Computed values

crystal  case  theory  calculated band gap [eV]  lab value
L12 Mn₃Ge  uniaxial [001] strain of -2.4%  HSE  0.00  unstrained Mn3Ge (phase not stated): band gap 0 eV (a metal, no gap)